DFT results

| Crystal | Space group | Theory | Result |
|---|---|---|---|
| TiCu4ZnIn2 | P4/mmm | r²SCAN | N_3d(E_F) of Ti in states/(eV·Ti atom) 1.15; N_3d(E_F) of Cu in states/(eV·Cu atom) 0.079; N_3d(E_F) of Zn in states/(eV·Zn atom) 0.005; N_5s(E_F) of In in states/(eV·In atom) 0.026; N_5p(E_F) of In in states/(eV·In atom) 0.21 |
| ScWCr | Imma | r²SCAN | N_3d(E_F) of Sc in states/(eV·Sc atom) 1.01; N_5d(E_F) of W in states/(eV·W atom) 0.72; N_3d(E_F) of Cr in states/(eV·Cr atom) 0.83 |
| tetragonal BaZn2Ge2 | P4/nmm, #129 | r²SCAN | N_5d(E_F) of Ba in states/(eV·Ba atom) 0.22; N_3d(E_F) of Zn in states/(eV·Zn atom) 0.015; N_4s(E_F) of Ge in states/(eV·Ge atom) 0.035; N_4p(E_F) of Ge in states/(eV·Ge atom) 0.47 |
| orthorhombic PdZn2 | Cmm2, #35 | r²SCAN | N_4d(E_F) of Pd in states/(eV·Pd atom) 0.093; N_3d(E_F) of Zn in states/(eV·Zn atom) 0.004 |
| ZrPdSn | Pnma | r²SCAN | N_4d(E_F) of Zr in states/(eV·Zr atom) 0.24; N_4d(E_F) of Pd in states/(eV·Pd atom) 0.060; N_5s(E_F) of Sn in states/(eV·Sn atom) 0.001; N_5p(E_F) of Sn in states/(eV·Sn atom) 0.044 |
| tetragonal Cu3Ag4 | I4/mmm, #139 | r²SCAN | N_3d(E_F) of Cu in states/(eV·Cu atom) 0.086; N_4d(E_F) of Ag in states/(eV·Ag atom) 0.043 |
| tetragonal MgHfZr2 | P4/mmm, #123 | r²SCAN | N_5d(E_F) of Hf in states/(eV·Hf atom) 0.43; N_4d(E_F) of Zr in states/(eV·Zr atom) 1.24 |
| monoclinic CuAuTe | C2/m, #12 | r2SCAN+rVV10 | N_3d(E_F) of Cu in states/(eV·Cu atom) 0.072; N_5d(E_F) of Au in states/(eV·Au atom) 0.055; N_5s(E_F) of Te in states/(eV·Te atom) 0.009; N_5p(E_F) of Te in states/(eV·Te atom) 0.32 |
| tetragonal Mn3Pt12Si | P4/mmm, #123 | r²SCAN | N_3d(E_F) of Mn in states/(eV·Mn atom) 0.20; N_5d(E_F) of Pt in states/(eV·Pt atom) 0.76; N_3p(E_F) of Si in states/(eV·Si atom) 0.12 |
| orthorhombic CaPtAgAl5 | Imm2, #44 | r²SCAN | N_3d(E_F) of Ca in states/(eV·Ca atom) 0.21; N_5d(E_F) of Pt in states/(eV·Pt atom) 0.15; N_4d(E_F) of Ag in states/(eV·Ag atom) 0.048; N_3p(E_F) of Al in states/(eV·Al atom) 0.24 |
| orthorhombic LiCaSi2 | Pnma, #62 | r²SCAN | N_3d(E_F) of Ca in states/(eV·Ca atom) 0.42; N_3p(E_F) of Si in states/(eV·Si atom) 0.40 |
| orthorhombic V6CrRh | Cmmm, #65 | r²SCAN | N_3d(E_F) of V in states/(eV·V atom) 0.66; N_3d(E_F) of Cr in states/(eV·Cr atom) 0.54; N_4d(E_F) of Rh in states/(eV·Rh atom) 0.21 |
| monoclinic Hg3Ga2I2 | P2/m, #10 | r2SCAN+rVV10 | N_5d(E_F) of Hg in states/(eV·Hg atom) 0.005; N_4s(E_F) of Ga in states/(eV·Ga atom) 0.056; N_4p(E_F) of Ga in states/(eV·Ga atom) 0.37; N_5p(E_F) of I in states/(eV·I atom) 0.067 |
| rhombohedral Sr2Mg3Ga | R-3m, #166 | r²SCAN | N_4d(E_F) of Sr in states/(eV·Sr atom) 0.93; N_4s(E_F) of Ga in states/(eV·Ga atom) 0.040; N_4p(E_F) of Ga in states/(eV·Ga atom) 0.66 |